Computed values

crystal & space group & case & theory & remark & energy difference ΔE with respect to the unstrained lattice [meV per atom] \\
\hline
monoclinic intermetallic AuAg$_2$Cu$_2$In$_7$ & P2 & -3% biaxial strain in the (001) plane, other dimensions held & DFT (r2SCAN) & doubtful & 21.57 \\